Calculated properties

r²SCAN predicts that Pd4Se (space group P-421c) has a Pd RMS displacement per axis at 0 K of 0.040 angstrom and a Se RMS displacement per axis at 0 K of 0.039 angstrom.
r²SCAN predicts that rhombohedral yttrium scandium nitride (YScN2) (space group R-3m) has an Y RMS displacement per axis at 0 K of 0.033 angstrom, a Sc RMS displacement per axis at 0 K of 0.041 angstrom and a N RMS displacement per axis at 0 K of 0.055 angstrom.
r²SCAN predicts that tetragonal rubidium tetrafluoroaurate (space group I4/mcm) has a Rb RMS displacement per axis at 0 K of 0.053 angstrom, an Au RMS displacement per axis at 0 K of 0.040 angstrom and a F RMS displacement per axis at 0 K of 0.082 angstrom.
r2SCAN+U predicts that Ag2NiPdO4 (space group P2/m) has an Ag RMS displacement per axis at 0 K of 0.041 angstrom, a Ni RMS displacement per axis at 0 K of 0.039 angstrom, a Pd RMS displacement per axis at 0 K of 0.029 angstrom and an O RMS displacement per axis at 0 K of 0.052 angstrom.